DFT results

[r2SCAN] interstitial fluorine at an asymmetric 70° grain boundary in hexagonal close-packed ruthenium, boundary planes (10 -6 -4 1)/(8 -6 -2 -9), site at rank 72 of 79 in descending stability according to a machine-learned interatomic potential, solute atoms per area 0.99 nm⁻² (remark: not checked against measurements; it moved off that site as it relaxed): segregation energy vs. lowest-energy bulk site in Ru (E_seg < 0: bound) = -1.69 eV